First-principles data

- B20 manganese silicide in P2_13, cubic, +0.75% biaxial strain parallel to (001): DFT-PBEsol lowest optical phonon at the zone centre (negative if imaginary) 210.9 cm⁻¹
- tetragonal Pb3SnSe4 in P4/mmm, tetragonal: DFT-PBEsol lowest optical phonon at the zone centre (negative if imaginary) 22.55 cm⁻¹